First-principles data

| Compound | Space group | System | Theory | Result |
|---|---|---|---|---|
| monoclinic Ba<sub>3</sub>P<sub>4</sub> | Cc | neutral vacant Ba site (site 2 of 2), 28-atom simulation cell, P-rich chemical potentials | r²SCAN | formation energy 1.71 eV |
| hexagonal TaWS<sub>4</sub> | P-6m2 | Sb-on-S substitution (next to 3 W), Sb doping level: 6.25% | r2SCAN+D3(BJ) | density of states within about 0.4 eV of the Fermi level 0.497 states/eV per atom |
| trigonal ordered Ga<sub>0.75</sub>Al<sub>0.25</sub>As(11-20) slab | P3m1 | t<sub>film</sub> = 6.1 Å | PBEsol | ionization potential 5.31 eV |
| CdSiH6 | R-3 | - | PBEsol | density of states within about 0.4 eV of the Fermi level 0.107 states/eV per atom |
| Hf3ZrSn4Se16 | - | sheet | PBEsol | formation energy -0.77 eV per atom |
| Hf2Zr2TiN5 | C2/m | neutral N vacancy (next to 2 Hf, 1 Ti and 3 Zr), 30-atom cell, from the pure elements | r²SCAN | formation energy 3.72 eV |
| hexagonal TiC(0001) slab | P6<sub>3</sub>/mmc | t<sub>film</sub> = 4.3 Å | PBE | ionization potential 4.41 eV |
| In2GaAlAs4 | Cm | (010) surface, 10.5 Å film | HSE06@PBE | computed band gap 1.41 eV |